DFT results

compound; space group; case; method; remark; result
hexagonal CoPd5 intermetallic; P-62m; +0.75% equibiaxial strain in (10-10); MEAM (force field); -; lowest optical phonon frequency at Γ (imaginary shown as negative) 108.5 1/cm
tetragonal lead mercury zinc sulfide Pb2Hg2ZnS5; I-4m2; using the Cd2Hg2ZnS5 cell parameters; r²SCAN; -; lowest optical phonon frequency at Γ (imaginary shown as negative) -78.06 1/cm
tetragonal CrCoPd2 intermetallic; P4/mmm; -; HISS; doubtful: it relaxed to a cell whose proportions differ from the given one's by over 8%; lowest optical phonon frequency at Γ (imaginary shown as negative) 104.8 1/cm
trigonal rubidium mercury scandium fluoride RbHgScF6; P312; -; SevenNet-0 (machine-learned potential); -; lowest optical phonon frequency at Γ (imaginary shown as negative) 42.35 1/cm
monoclinic In2C3N6; C2/m; -; GGA-PBEsol; -; "lowest optical phonon frequency at Γ (imaginary shown as negative) 82.99 1/cm; mean electronic dielectric constant ε∞ 5.548; n∞ (orientational average) 2.356"
hexagonal Sc2GeO; P63/mmc; -; MACE-MPA-0 (machine-learned potential); -; lowest optical phonon frequency at Γ (imaginary shown as negative) 75.36 1/cm
monoclinic LiGeTaO5; C2/c; -; GGA-PBEsol; -; "lowest optical phonon frequency at Γ (imaginary shown as negative) -42.25 1/cm; mean electronic dielectric constant ε∞ 4.169; n∞ (orientational average) 2.042"
NiS2; Pnnm; -; DFT-LDA; -; lowest optical phonon frequency at Γ (imaginary shown as negative) 118.9 1/cm
trigonal In2AlAsSb2; P3m1; -; GGA-PBEsol; -; lowest optical phonon frequency at Γ (imaginary shown as negative) 24.05 1/cm
orthorhombic calcium bismuth oxide Ca4Bi6O13; Amm2; P = 15 GPa; MACE-MPA-0+D3(BJ) (machine-learned potential); -; lowest optical phonon frequency at Γ (imaginary shown as negative) 61.43 1/cm
cubic GeF4 (germanium tetrafluoride); I-43m; P = 2 GPa; PBEsol+D3(BJ); -; lowest optical phonon frequency at Γ (imaginary shown as negative) 148.7 1/cm
Nb5Pd; Cmmm; -; GGA-PBEsol; -; lowest optical phonon frequency at Γ (imaginary shown as negative) 112.4 1/cm
monoclinic barium lanthanum tantalum oxide Ba2LaTaO6; C2/m; -3% equibiaxial strain in (001); r²SCAN; -; "lowest optical phonon frequency at Γ (imaginary shown as negative) 94.45 1/cm; mean electronic dielectric constant ε∞ 4.353; n∞ (orientational average) 2.086"
rhombohedral LiThNSe; R-3m; [11-20]–[1-100] shear strain: +4.5%; MACE-MPA-0+D3(BJ) (machine-learned potential); -; lowest optical phonon frequency at Γ (imaginary shown as negative) 81.55 1/cm
hexagonal ScAg5 intermetallic; P-62m; -; PET-OMAD-S (machine-learned potential); -; lowest optical phonon frequency at Γ (imaginary shown as negative) 71.34 1/cm
monoclinic Fr2K3I2Br3; C2/m; -; HSE; -; lowest optical phonon frequency at Γ (imaginary shown as negative) 21.85 1/cm